Simulation summary

SrMg2In9 (P4/mmm), neutral In vacancy (site 1 of 4), 24-atom cell, from the pure elements by SevenNet-l3i5 (machine-learned potential) (remark: doubtful: it relaxed to a cell whose proportions differ from the given one's by over 8%) -> formation energy 0.41 eV
AsB3NP (Cm), neutral boron-on-arsenic antisite defect, 24-atom supercell, referenced to the pure elements by optB86b-vdW (remark: doubtful: it includes the strain energy of another functional's geometry) -> formation energy -0.01 eV
6H-BaFeO3 (P63/mmc), neutral Ba vacancy (site 2 of 2), 30-atom cell, from the pure elements by r2SCAN+rVV10 -> formation energy 8.40 eV
AsIn3Sb2 (P3m1), neutral antimony monovacancy (site 2 of 4), 36-atom supercell, referenced to the pure elements by MS0 (remark: doubtful: it includes the strain energy of another functional's geometry) -> formation energy 2.21 eV
Pd4Au (Immm), neutral Pd vacancy (next to 1 Au and 11 Pd), 35-atom cell, Pd-rich by r2SCAN -> formation energy 1.25 eV
Ta2W3Mo2 (C2/m), neutral Mo-on-W antisite (8-fold site), 28-atom cell, from the pure elements by SevenNet-l3i5 (machine-learned potential) -> formation energy -0.12 eV
SSe2Zn3 (P3m1), neutral sulfur monovacancy (site 1 of 2), 36-atom supercell, referenced to the pure elements by r2SCAN -> formation energy 4.14 eV
AlV7 (Cmmm), neutral vanadium monovacancy (next to 2 Al and 6 V), 32-atom supercell, Al-rich conditions by HSE06 (remark: doubtful: it includes the strain energy of another functional's geometry) -> formation energy 2.96 eV